Calculated properties

Task: estimate the r²SCAN+rVV10 result for a single Co adatom on Ta(110) with Au in a quarter of its top layer (remark: the added element's arrangement is assumed).
Answer: energy change on exchange with a surface atom -0.659 eV

Task: estimate the PBEsol result for a single tungsten adatom on Ru(0001) whose surface layer is a quarter Ag (remark: the added element's arrangement is assumed).
Answer: energy change on exchange with a surface atom -1.789 eV

Task: estimate the r²SCAN+rVV10 result for a single tungsten adatom on Mo(110) whose surface layer is a quarter Cu (remark: the added element's arrangement is assumed).
Answer: energy change on exchange with a surface atom -1.894 eV

Task: estimate the r²SCAN+rVV10 result for a single W adatom on Ag(110) (remark: the adatom is metastable, as it's lower once it enters or rearranges the surface).
Answer: energy change on exchange with a surface atom -0.622 eV

Q: What does r²SCAN+rVV10 give for a single Ni adatom on Al(111) under 3% of biaxial compression?
A: The energy change on exchange with a surface atom is -1.233 eV.

Task: estimate the r²SCAN+rVV10 result for an adsorbed Mo monomer on Au(111) stretched biaxially by 1.5%.
Answer: energy change on exchange with a surface atom -1.168 eV